{"formula": "Nb_W+F_S complex, two substituents on neighbouring sites, in isolated free-standing monolayer 2H-WS2", "xc": "HSE06", "preferred charge state when the Fermi level lies at the middle of the band gap [e]": 0.00, "highest stable charge state [e]": 0.00, "most negative thermodynamically stable charge [e]": -1}
{"formula": "Fe on Te's site in free-standing monolayer 2H-MoTe2", "xc": "rev-vdW-DF2", "preferred charge state when the Fermi level lies at the middle of the band gap [e]": 0.00}
{"formula": "Te on S's site beside a vacancy of S across the layer in free-standing monolayer 2H-MoS2", "xc": "HSE06", "preferred charge state when the Fermi level lies at the middle of the band gap [e]": 0.00, "highest stable charge state [e]": 0.00, "most negative thermodynamically stable charge [e]": -1}
{"formula": "Nb_W+O_Se complex, two substituents on neighbouring sites, in isolated free-standing monolayer 2H-WSe2", "xc": "r2SCAN+rVV10", "preferred charge state when the Fermi level lies at the middle of the band gap [e]": -1}
{"formula": "Zn substituting for Sn next to a S vacancy in free-standing monolayer 1T-SnS2", "xc": "HSE06", "preferred charge state when the Fermi level lies at the middle of the band gap [e]": 0.00, "highest stable charge state [e]": 2, "most negative thermodynamically stable charge [e]": 0.00}
{"formula": "In1 Sb1", "case": "C in an interstitial position, chemical potentials referenced to the elemental phases", "xc": "rev-vdW-DF2 with HSE06 band edges", "remark": "an unsure finite-size correction; a lower state may be missing; not checked against measurements", "favoured charge state with the Fermi energy at the middle of the band gap [e]": 0.00}
{"formula": "O1 Zn1", "case": "Pt in an interstitial position, chemical potentials referenced to the elemental phases", "xc": "rev-vdW-DF2 with HSE06 band edges", "remark": "a lower state may be missing; not checked against measurements", "favoured charge state with the Fermi energy at the middle of the band gap [e]": 1}
{"formula": "Zn on B's site beside an adatom of H in free-standing monolayer h-BN", "xc": "dielectric-dependent range-separated hybrid r2SCAN", "preferred charge state when the Fermi level lies at the middle of the band gap [e]": 0.00, "highest stable charge state [e]": 1, "most negative thermodynamically stable charge [e]": -2}
{"formula": "free-standing single layer of 1T-PtSe2 with one adsorbed sulfur atom", "xc": "HSE06", "preferred charge state when the Fermi level lies at the middle of the band gap [e]": 0.00, "only stable charge state q [e]": 0.00}
{"formula": "an adatom of Al on the Se face on free-standing monolayer WSSe (Janus 2H)", "xc": "dielectric-dependent range-separated hybrid r2SCAN", "remark": "a charge is only barely stable", "preferred charge state when the Fermi level lies at the middle of the band gap [e]": 1, "highest stable charge state [e]": 1, "most negative thermodynamically stable charge [e]": -1}
{"formula": "intralayer Fe interstitial in free-standing monolayer InSe", "xc": "HSE06", "remark": "its charges may be different centres", "preferred charge state when the Fermi level lies at the middle of the band gap [e]": 1, "highest stable charge state [e]": 1, "most negative thermodynamically stable charge [e]": 0.00}